- ordered Zr$_{0.5}$Ti$_{0.5}$Si$_2$ [#38]: DFT-PBE V/N 16 Å³/atom
- Fe$_3$CoNi$_8$ [#10], ε$_{biax}$ = +3% in the (010) plane, all other strains zero: MEAM (force field) E$_{strain}$ 24.49 meV/atom, average of the two in-plane principal stresses (tension taken as positive) 10.82 GPa
- ordered YGaAl$_{0.5}$In$_{0.5}$N$_3$ [#1], P1 configuration, 43% heteroatomic pairs: r²SCAN+D3(BJ)-ATM theoretical energy gap 2.6 eV
- SrMnSbF [#129], +0.75% biaxial strain parallel to (001): DFT (r2SCAN) largest single-site spin moment (m$_{max}$) 4.109 μ_B, E$_{strain}$ 0.535 meV/atom, average of the two in-plane principal stresses (tension taken as positive) 0.582 GPa